1. MgHg₄S₅ [I-4m2], (001)-oriented surface, terminated by a half-occupied layer of Hg over S, Hg, S and Mg, from the bulk band edges: DFT-HSE06 VBM depth below vacuum 5.95 eV
2. AgInTeSe [Cc], (010)-oriented surface, terminated by InTeSe over Ag, from the bulk band edges: DFT-HSE06 VBM depth below vacuum 5.69 eV
3. RbMnO2 [P-1], (010) surface, ending in Rb over Rb and 3 O, from the bulk band edges: r2SCAN+U VBM depth below vacuum 2.95 eV
4. KAu(SO4)2 [C2/c], (110) surface, ending in K over 2 O, from the bulk band edges: DFT-r2SCAN VBM depth below vacuum 6.89 eV
5. zirconium pyrophosphate [Pa-3], (100)-oriented surface, terminated by O over P, from the bulk band edges: DFT-HSE06 VBM depth below vacuum 10.76 eV
6. CaCo2F6 [P-31m], (10-11) surface, ending in F over F and Co, from the bulk band edges: DFT-HSE06 VBM depth below vacuum 7.40 eV
7. HfZrO4 [P4/nbm], (211) surface, ending in O (out of HfZrO2) over half a plane of O, half a plane of O, HfZrO (out of HfZrO2) and HfZrO2, from the bulk band edges: DFT-r2SCAN VBM depth below vacuum 8.33 eV
8. Ba3O2S [P-3m1], (10-11) surface, ending in half a plane of Ba over O, Ba and S, from the bulk band edges: DFT-r2SCAN VBM depth below vacuum 3.48 eV
9. CoPO3F·3H2O [P-1], (010) surface, ending in H over H and F, from the bulk band edges: r2SCAN+U+rVV10 VBM depth below vacuum 5.74 eV
10. CuMg₂InSe₄ [Cm], (001)-oriented surface, terminated by Mg over Se, from the bulk band edges: r2SCAN+rVV10 VBM depth below vacuum 4.35 eV
11. CuAu-ordered InAlAs₂ [P-4m2], (100)-oriented surface, terminated by AlAs over InAs, from the bulk band edges: r2SCAN+rVV10 VBM depth below vacuum 5.35 eV
12. Ba₇Ca₂Mn₃Cr₂O₂₀ [C2/m], (001)-oriented surface, terminated by O over a half-occupied layer of Ba and Cr, from the bulk band edges: r2SCAN+U VBM depth below vacuum 3.95 eV
13. Cu₂MgGeTe₄ [I-42m], (101)-oriented surface, terminated by a half-occupied layer of Mg over Te, from the bulk band edges: DFT-HSE06 VBM depth below vacuum 5.52 eV
14. double perovskite Ca₂CrTaO₆, (001)-oriented surface, terminated by Ca₂O₂ over 2 O, from the bulk band edges: r2SCAN+U VBM depth below vacuum 3.73 eV
15. CuSnF₆ [P-1], (032)-oriented surface, terminated by 3 F over CuSn, from the bulk band edges: DFT-r2SCAN VBM depth below vacuum 8.32 eV
16. niobium nitride [I4₁md], (103)-oriented surface, terminated by Nb over NbN, from the bulk band edges: DFT-r2SCAN VBM depth below vacuum 4.46 eV